Simulation summary

formula  space group  functional  remark  energy of mixing ΔE_mix (reference states: HfWAg and ZrWAg, both in space group P4/nmm) [meV per atom]
ordered Hf0.75Zr0.25WAg  #107  r2SCAN+SOC  doubtful: it includes the strain energy of another functional's geometry  2.510